With DFT (r2SCAN), we obtain for Al12O17 (P63mc, hexagonal) a net spin moment of 0.00 μ_B/atom.
With r²SCAN+rVV10, we obtain for MgZnO2 (Pmc21, orthorhombic) a vertical energy gap from the conduction band edge to the next band up of 4.15 eV, a smallest energy separation to the next band among states near the valence band maximum of 0.01 eV, a lowest hole effective mass in any crystal direction of 1.22 m₀, a m_h* along the heaviest direction of 21.06 m₀, an energy separation between the VBM and the opposite-spin valence band edge of 0.00 eV and an energy separation between the highest and second-highest valence bands at the VBM k-point of 0.04 eV.
With DFT (r2SCAN), we obtain for the (100) BaGa4O7 surface (C2/c, monoclinic) a surface formation energy of 1.10 J/m2.
With DFT (r2SCAN), we obtain for AuBe5-type UPt5 an atomic volume of 17.3 Å³/atom.
Calculations on Na2ZnB2O5 (C2/c, monoclinic) with DFT (r2SCAN) yield an atomic volume of 11.4 Å³/atom.
Calculations on the (012) surface of Zr3GeO8 (Fmm2) with DFT (r2SCAN) yield a surface formation energy of 1.23 J/m2.
With r²SCAN+rVV10, we obtain for LiBN (Immm, orthorhombic) an atomic volume of 9.1 Å³/atom.
With DFT (r2SCAN), we obtain for Ba2PbTiO6 (R-3m, rhombohedral) (remark: no self-trapped carrier was found) an electron self-trapping energy of 0.00 eV.